- the second intermediate in the aqueous cleavage of the B-O bond of B(OH)2-OSi(OH)3 (a cluster model of borosilicate glass) by water (helped by ethylenediamine), 3 further explicit waters, etchant at 1 mol/L, associative path; at this point: adduct: ωB97M-V/SMD//B3LYP-D4 B-O Wiberg bond order (bond to the leaving group) 0.73, intrinsic atomic orbital charge on the central B 0.86 e, intrinsic atomic orbital charge on the leaving O -0.91 e
- gaseous TiCl4(AsH3)⁻, doublet, anion of: (arsine)tetrachlorotitanium: ωB97X-D3(BJ) shortest Ti-Cl distance (center to ligand) 2.303 Å, longest Ti-Cl distance (center to ligand) 2.317 Å, Ti-As distance 2.734 Å, smallest As-Ti-Cl angle 79 degrees, largest As-Ti-Cl angle 176 degrees, smallest Cl-Ti-Cl angle 97 degrees
- zinc-blende AlAs (space group F4̄3m), substitutional chromium on the aluminum site (Cr_Al): r²SCAN with HSE06 band edges (remark: this method missed its lab check on levels) zero phonon line (hole capture at charge -1) 1.32 eV, relaxation energy (hole capture at charge -1) 0.16 eV, mean phonon energy (hole capture at charge -1) 34 meV, lower bound on the Huang Rhys factor (hole capture at charge -1) 4.8, classical barrier to nonradiative capture (hole capture at charge -1) 2.02 eV, emission width at 300 K (hole capture at charge -1) 0.23 eV
- pair of neutral Ru and I atoms in vacuum, lowest electronic state found, head-on collision, vs. center-of-mass energy: scalar-relativistic MP2 (remark: not checked against measurements) distance of closest approach (at 1 eV) 1.936 Å, distance of closest approach (at 3 eV) 1.860 Å, distance of closest approach (at 10 eV) 1.700 Å, distance of closest approach (at 30 eV) 1.491 Å, distance of closest approach (at 100 eV) 1.227 Å, distance of closest approach (at 300 eV) 0.973 Å
- bcc Mo Σ11 (332)[11̄0] symmetric tilt grain boundary containing Re, site of lowest segregation energy, one solute atom per 0.93 nm²: DFT (r2SCAN) shortest Re-Mo distance from the solute 2.53 Å, Bader charge of the Re solute -0.84 e, Voronoi volume of the Re solute 15.4 Å³
- ZnInGaO4 (space group R3m), Si on In's site, ordered model, charge +1: DFT (r2SCAN) displacement of Si from the lattice site 0.01 Å
- gas-phase reaction Lu(NMe2)3 → Lu(NMe2)2 + NMe2: a collision-limit estimate on r²SCAN-D4//PBE0-D3(BJ) (remark: not checked against measurements) log10 of an upper bound on the high-pressure rate constant in s⁻¹ (200 °C) -14.8, log10 of an upper bound on the high-pressure rate constant in s⁻¹ (300 °C) -8.8, log10 of an upper bound on the high-pressure rate constant in s⁻¹ (400 °C) -4.6
- gaseous TaO2Cl, name: chlorodioxotantalum: B2GP-PLYP-D3(BJ)//ωB97X-D3(BJ) (remark: not checked against measurements) adiabatic ionization energy 10.63 eV, vertical electron affinity 2.52 eV, adiabatic electron affinity 2.68 eV, anion vertical detachment energy 2.84 eV
- gas-phase reaction Hf(NEtMe)(OMe)3 → Hf(NHMe)(OMe)3 + C2H4: ωB97M-V//PBE0-D3(BJ) (remark: not checked against measurements) reaction enthalpy at 298 K 83.9 kJ/mol, Gibbs energy of reaction at 298 K and 1 bar 34 kJ/mol, Gibbs energy of reaction at 500 K and 1 bar 0.0 kJ/mol, Gibbs energy of reaction at 700 K and 1 bar -34 kJ/mol
- the reaction 13/6 NbSi2(s) + Nb(CH3O)5(g) → 5/2 SiO2(s) + 19/6 NbC(s) + 11/6 SiC(s) + 15/2 H2(g): RPBE//rev-vdW-DF2 (remark: this method missed its lab check, putting depositions too far uphill) electronic reaction energy -5.64 eV, reaction free energy with each gas at 1 bar (200 °C) -9.95 eV, reaction free energy with each gas at 1 bar (300 °C) -10.52 eV, reaction free energy with each gas at 1 bar (400 °C) -11.10 eV
- the reaction Ti(NH3)I2* → Ti(NH2)(HI)I* on N/Ti-terminated TiN(100): harmonic transition-state theory on r²SCAN+rVV10//rev-vdW-DF2 (remark: the same calculation in rev-vdW-DF2 missed its lab check on barriers; only an estimate, as no saddle converged) log10 of the forward rate constant in s⁻¹ (200 °C) 0.6, log10 of the forward rate constant in s⁻¹ (300 °C) 2.8, log10 of the forward rate constant in s⁻¹ (400 °C) 4.3, log10 of the backward rate constant in s⁻¹ (300 °C) 13.1
- amorphous AlN, reaction Al-N + H2 → Al-H + H-N of one molecule with one Al-N bond, at one 2.09 Å bond picked for a low transition state, with the attacked Al bonded to 4 N, and the leaving N to 4 Al at angles of 107°, 107° and 130° to the bond: PBE0-D3(BJ) on r²SCAN+rVV10 geometries (remark: a learned potential made the glass; the molecule falls apart with no barrier) calculated gap of the cell at Γ (in the product) 4.63 eV
- pair of neutral V and Mn atoms in vacuum, minimum-energy electronic state among those found: scalar-relativistic r²SCAN highest occupied orbital energy (0.2 Å apart) -2.97 eV, highest occupied orbital energy (0.25 Å apart) -5.69 eV, highest occupied orbital energy (0.3 Å apart) -5.73 eV, highest occupied orbital energy (0.35 Å apart) -5.32 eV, highest occupied orbital energy (0.4 Å apart) -4.95 eV, highest occupied orbital energy (0.45 Å apart) -4.90 eV
- hydroxylated monoclinic ZrO2(-111), with 4.5 bridging OH per nm², Cl atom (bonded to Zr of the surface; accepting an H bond from O) of reacted Si(nPr)Cl3 (split into C3H7Cl2Si (on O and Zr) and Cl (on Zr)), coverage 0.75 per nm²: r²SCAN on r²SCAN+rVV10 geometries (remark: other products may be lower) Bader charge of Cl (ground state) -0.73 e, Bader charge of Cl (with the core hole, counting its charge) 0.03 e, adsorbate's gain of Bader electrons with the core hole (which overstates the charge transfer) 0.20
- a-GaZnO (Ga:Zn = 2:1), O atom (bonded to 2 Ga and 1 Zn at 1.83 to 2.07 Å), pristine structure from quench run 1: HSE06 on r²SCAN geometries (remark: such values missed their lab check; a learned potential made the glass) quadrupole coupling C_Q of ¹⁷O 4.44 MHz
- Si(111):H (one H per top Si atom) after 5.2 nm⁻² of the H is displaced by Br, removal of one surface atom as SiBr2(g), in-plane supercell area: 1.15 nm2: RPBE//r²SCAN+rVV10 (remark: not checked against measurements; an upper bound) removal energy (at the easiest site found, with any ligands taken from the surface) 4.27 eV
- wurtzite ZnO (space group P6₃mc), oxygen monovacancy (V_O), total spin moment of 1 μB in the +1 charge state and 0 μB in the 0 charge state: DD-r²SCAN (remark: one charge is never the lowest (negative U); such values missed their lab check) emission width at 0 K (hole capture at charge 0) 0.40 eV
- Si2N2O (space group Cmc21), Sn on Si's site, net spin 1 μB at charge -1 and 0 μB at charge -2: HISS (remark: one charge is never the lowest (negative U); such values missed their lab check) vertical emission energy if radiative (electron capture at charge -1) 0.29 eV, vertical photoionization energy (electron release from charge -2) 4.65 eV, vertical emission energy if radiative (hole capture at charge -2) 2.78 eV, vertical photoionization energy (hole release from charge -1) 7.14 eV
- 2H-WSe₂:V (P63/mmc, [V] = 5.0×10²⁰ cm⁻³, 3.12% of W sites), periodically doped bulk layered solid, neutral dopants, cell held at the pristine r2SCAN+rVV10 size and shape, no spin-orbit interaction: TASK on r²SCAN+rVV10 geometries (remark: the same calculation in HSE06 missed its lab check) optical effective mass along c (undoped host with as many holes in rigid bands) 1.17 m_e, optical effective mass perpendicular to c (undoped host with as many holes in rigid bands) 0.732 m_e
- the reaction Mo((CH3)3CN)(NH)* → Mo((CH3)3CNH)N* on Mo/N-terminated β-Mo2N(001): harmonic transition-state theory on r²SCAN+rVV10//rev-vdW-DF2 (remark: the same calculation in rev-vdW-DF2 missed its lab check on barriers; the program warned about an electronic state) log10 of the forward rate constant in s⁻¹ (200 °C) -16.0, log10 of the forward rate constant in s⁻¹ (300 °C) -10.9, log10 of the forward rate constant in s⁻¹ (400 °C) -7.4
- one Bi atom on free-standing pristine monolayer GaS: HSE06+rVV10 on r²SCAN+rVV10 geometries (remark: the same calculation in r2SCAN+rVV10 missed its lab check) binding energy (at its deepest site, against the free atom, positive if bound) 0.24 eV, energy relative to the free atom (at the transition state for passing through) 2.95 eV
- third transition state in the aqueous cleavage of the Si-N bond of Si(NH2)2(OH)-NHSiH3 (a cluster model of silicon nitride) by F⁻, 3 further explicit waters, etchant at 1 mol/L, associative path; at this point: Si-N breaks and H transfer: B3LYP-D4/C-PCM Si-N distance (bond to the leaving group) 2.402 Å, magnitude of the imaginary frequency 162 cm-1
- gaseous TiCp2Cl, name: chlorobis(cyclopentadienyl)titanium: ωB97X-D3(BJ) zero-point energy 4.700 eV
- SiHBr₃ on the Si-terminated (110) surface of Mo₃Si: detailed balance with unit sticking on optB88-vdW//rev-vdW-DF2 (remark: the same calculation in rev-vdW-DF2 missed its lab check on binding energies; some starts fell apart, so it may be short-lived) log10 of the desorption rate constant in s⁻¹ (200 °C) 10.4, log10 of the desorption rate constant in s⁻¹ (300 °C) 11.4, log10 of the desorption rate constant in s⁻¹ (400 °C) 12.1